DFT results

MgGeP$_2$ (P$\bar{4}$m2, no. 115), -0.5% uniaxial strain along [100]
functional: DFT (LDA)
remark: doubtful: the gap is so narrow that the bands may be crossed or inverted
theoretical direct band gap: 0.107 eV
measured: unstrained MgGeP2 (sphalerite, F-43m): band gap = 2.0 eV

Ga$_2$Se$_2$S (Cm, no. 8), -4.5% biaxial strain in the (100) plane
functional: HSE06+D3(BJ)
theoretical direct band gap: 2.169 eV
energy relative to the unstrained structure: 46.96 meV atom⁻¹
half-trace of the in-plane stress tensor (compression negative): -8.178 GPa